Calculated properties

Task: estimate the PBE0-D3(BJ)//ωB97X-D3(BJ) result for the reactant complex of the gas-phase oxidative addition Rh(hfac)(CO) + HCl → RhH(hfac)Cl(CO) (singlet; hfac: hexafluoroacetylacetonate) (remark: not checked against measurements).
Answer: H_rel (298 K, separated reactants as zero) -87.3 kJ mol⁻¹

Task: estimate the r2SCAN-D4//ωB97X-D3(BJ) result for the initial complex formed between Ga(C2H5)2(OH) and H2O in the gas phase before protolytic cleavage to Ga(C2H5)(OH)2 and C2H6 (in the singlet electronic state) (remark: not checked against measurements).
Answer: H_rel (298 K, separated reactants as zero) -55.4 kJ mol⁻¹

Q: What does PW6B95-D3(BJ)//ωB97X-D3(BJ) give for the reactant complex of the gas-phase protolysis Ir(Me-amd)(CO)2 + HCOOH → Ir(HCOO)(CO)2 + HMe-amd (singlet; HMe-amd: N,N'-dimethylacetamidine, Me-amd: N,N'-dimethylacetamidinate) (remark: not checked against measurements)?
A: The H_rel (298 K, separated reactants as zero) is -37.2 kJ mol⁻¹.

Q: What does PW6B95-D3(BJ)//ωB97X-D3(BJ) give for an intermediate of the gas-phase ligand exchange Rh(C2H4)2(acac) + AlCl3 → Rh(C2H4)2Cl + Al(acac)Cl2 (singlet, with both the old and the new bonds; acac: acetylacetonate) (remark: not checked against measurements)?
A: The H_rel (298 K, separated reactants as zero) is -152.1 kJ mol⁻¹.